DFT results

SrHfO3 [R-3], neutral hafnium self-interstitial (Hf_i), 30-atom host supercell; GW (G0W0@HSE06); calculated largest energy gap near the Fermi level: 3.319 eV; calculated HOMO-LUMO energy gap ΔE_HL: 0.698 eV [experiment: undoped SrHfO3 (cubic perovskite, Pm-3m): band gap = 6.1 eV]
Pb7S2Te5 [P-1], aluminum atom occupying a lead lattice site (AlPb) (next to 6 Te), sublattice concentration 1/14; optB86b-vdW; calculated largest energy gap near the Fermi level: 0.579 eV; calculated HOMO-LUMO energy gap ΔE_HL: 0.000 eV
Zn4SeTe3 [P3m1]; rSCAN; calculated largest energy gap near the Fermi level: 1.090 eV; calculated HOMO-LUMO energy gap ΔE_HL: 1.090 eV
alpha-Na3AlF6; BEEF-vdW; calculated largest energy gap near the Fermi level: 7.205 eV; calculated HOMO-LUMO energy gap ΔE_HL: 7.205 eV
NaBa4B3N6 [Im-3m]; r²SCAN; calculated largest energy gap near the Fermi level: 2.585 eV; calculated HOMO-LUMO energy gap ΔE_HL: 2.585 eV
Sb2SnSe5 [P1], neutral selenium monovacancy (VSe) (site 2 of 5), 32-atom host supercell; HSE06+D3(BJ); calculated largest energy gap near the Fermi level: 1.974 eV; calculated HOMO-LUMO energy gap ΔE_HL: 1.974 eV
orthorhombic LaYO3 [Pnma], tantalum atom occupying an yttrium lattice site (TaY), sublattice concentration 1/8; r²SCAN; calculated largest energy gap near the Fermi level: 3.706 eV; calculated HOMO-LUMO energy gap ΔE_HL: 0.669 eV
CrV2MoO6 [R3], In substituting for Mo, 1 in 4; HSE06 (remark: not the ground state; doubtful); calculated largest energy gap near the Fermi level: 1.944 eV; calculated HOMO-LUMO energy gap ΔE_HL: 1.944 eV; net spin magnetisation per cell: 19 μB; maximum spin magnetic moment on a single atom: 2.831 μB
MgCd4Zn3S8 [P3m1]; SCAN+rVV10; calculated largest energy gap near the Fermi level: 1.665 eV; calculated HOMO-LUMO energy gap ΔE_HL: 1.665 eV
Ga2Al4AsSb5 [C2], neutral aluminum monovacancy (VAl) (next to 4 Sb), 36-atom host supercell; HSE06; calculated largest energy gap near the Fermi level: 0.776 eV; calculated HOMO-LUMO energy gap ΔE_HL: 0.000 eV
InGa2P3 [P3m1], neutral Ga vacancy (site 3 of 4), 36-atom cell; HSE06 (remark: doubtful); calculated largest energy gap near the Fermi level: 0.771 eV; net spin magnetisation per cell: 0.500 μB; maximum spin magnetic moment on a single atom: 0.065 μB
H4NI [P4/nmm], tellurium atom occupying an iodine lattice site (TeI), sublattice concentration 1/8; r2SCAN+rVV10; calculated largest energy gap near the Fermi level: 2.623 eV; calculated HOMO-LUMO energy gap ΔE_HL: 0.511 eV
ScGa2AlN4 [Cmmm], neutral Al vacancy, 32-atom cell; HSE06; calculated largest energy gap near the Fermi level: 1.077 eV; calculated HOMO-LUMO energy gap ΔE_HL: 0.000 eV
In5Ga2P4As3 [Cm]; PBE0; calculated largest energy gap near the Fermi level: 1.264 eV; calculated HOMO-LUMO energy gap ΔE_HL: 1.264 eV
ordered AgIn0.5Al0.5Te2 [I-4], lead atom occupying a silver lattice site (PbAg) (site 1 of 2), sublattice concentration 1/10; r²SCAN; calculated largest energy gap near the Fermi level: 1.204 eV; calculated HOMO-LUMO energy gap ΔE_HL: 0.000 eV
hexagonal WO3 [P6_3/mcm]; r2SCAN+rVV10; calculated largest energy gap near the Fermi level: 1.510 eV; calculated HOMO-LUMO energy gap ΔE_HL: 1.510 eV [experiment: WO3 (P21/c): band gap = 2.6 eV (bulk)]